Computed values

VOF (P41212) was studied in classical Monte Carlo in a field (on HSE06's couplings and r2SCAN+U's moments), where its peak entropy change in 5 T per volume equals 60 mJ/(cm³ K) and its peak entropy change in 5 T equals 13.9 J/(kg K).

Within classical Monte Carlo in a field (on HSE06's couplings and r2SCAN+U's moments), nickel tantalum oxide (NiTaO4) (No. 109) is found to have a peak entropy change in 5 T per volume of 11 mJ/(cm³ K) and a peak entropy change in 5 T of 1.4 J/(kg K).

SrYMnFeO6 (No. 146) was studied in classical Monte Carlo in a field (on HSE06's couplings and r2SCAN+U's moments), where its peak entropy change in 5 T per volume equals 35 mJ/(cm³ K) and its peak entropy change in 5 T equals 6.1 J/(kg K).

Within classical Monte Carlo in a field (on HSE06's couplings and r2SCAN+U's moments), Cr2ReO6 (P42/mnm) is found to have a peak entropy change in 5 T per volume of 58 mJ/(cm³ K) and a peak entropy change in 5 T of 8.4 J/(kg K).